Computed values

When the gas-phase dissociation SiCl2(NH3) → SiCl(NH3) + Cl is calculated with ωB97M-V//ωB97X-D3(BJ) (remark: not checked against measurements), the bond dissociation energy at 0 K is 4.56 eV.
We ran ωB97M-V//ωB97X-D3(BJ) on the gas-phase dissociation AlCl3(PMe3) → AlCl3 + PMe3 (remark: not checked against measurements) and found that its bond dissociation energy at 0 K is 1.53 eV.
We ran ωB97M-V//ωB97X-D3(BJ) on the Mn(OH)2 + O channel of gas-phase MnO(OH)2 dissociation (remark: not checked against measurements; the double hybrid and the other functionals disagree) and found that its bond dissociation energy at 0 K is 2.87 eV.
When the MoO2Cl + Cl channel of gas-phase MoO2Cl2 dissociation is calculated with B2GP-PLYP-D3(BJ)//ωB97X-D3(BJ) (remark: not checked against measurements), the bond dissociation energy at 0 K is 4.36 eV.
We ran B2GP-PLYP-D3(BJ)//ωB97X-D3(BJ) on homolytic cleavage of the I–Cl bond in gaseous ICl (remark: not checked against measurements) and found that its bond dissociation energy at 0 K is 1.97 eV.
When the gas-phase dissociation Ti(NEt2)2 → Ti(NEt2) + NEt2 is calculated with ωB97M-V//ωB97X-D3(BJ) (remark: not checked against measurements; a ground state's spin is unsure), the bond dissociation energy at 0 K is 3.47 eV.
When the gas-phase dissociation SiCl(NH3) → Si(NH3) + Cl is calculated with CCSD(T)//ωB97X-D3(BJ) (remark: not checked against measurements), the bond dissociation energy at 0 K is 4.22 eV.
We ran B2GP-PLYP-D3(BJ)//ωB97X-D3(BJ) on the gas-phase dissociation SiH3CH2SiH2Me → SiH3CHSiH2CH3 + H (parent molecule: 1,3-disilabutane) (remark: not checked against measurements) and found that its bond dissociation energy at 0 K is 4.12 eV.
When the RhI + I channel of gas-phase RhI2 dissociation is calculated with r2SCAN-D4//ωB97X-D3(BJ) (remark: not checked against measurements; a ground state's spin is unsure), the bond dissociation energy at 0 K is 2.38 eV.
When the MoH4 + H channel of gas-phase MoH5 dissociation is calculated with B2GP-PLYP-D3(BJ)//ωB97X-D3(BJ) (remark: not checked against measurements), the bond dissociation energy at 0 K is 2.07 eV.
When the gas-phase dissociation GeMeBr3 → GeBr3 + CH3 is calculated with PBE0-D3(BJ)//ωB97X-D3(BJ) (remark: not checked against measurements), the bond dissociation energy at 0 K is 3.07 eV.
We ran B2GP-PLYP-D3(BJ)//ωB97X-D3(BJ) on the GaI + O channel of gas-phase GaOI dissociation (remark: not checked against measurements) and found that its bond dissociation energy at 0 K is 3.32 eV.
When the C2HF3 + H channel of gas-phase CH2FCF2 dissociation (parent molecule: 1,1,2-trifluoroethyl radical) is calculated with r2SCAN-D4//ωB97X-D3(BJ) (remark: not checked against measurements), the bond dissociation energy at 0 K is 1.97 eV.
We ran CCSD(T)//ωB97X-D3(BJ) on the GeF2 + H channel of gas-phase GeHF2 dissociation (remark: not checked against measurements) and found that its bond dissociation energy at 0 K is 1.00 eV.
When the gas-phase dissociation Mo(MeCp)(NO) → Mo(NO) + MeCp is calculated with B2GP-PLYP-D3(BJ)//ωB97X-D3(BJ) (remark: not checked against measurements; a ground state's spin is unsure; spin-contaminated), the bond dissociation energy at 0 K is 3.80 eV.
When the gas-phase dissociation GeMe2(NH2)2 → GeMe(NH2)2 + CH3 is calculated with B2GP-PLYP-D3(BJ)//ωB97X-D3(BJ) (remark: not checked against measurements), the bond dissociation energy at 0 K is 3.29 eV.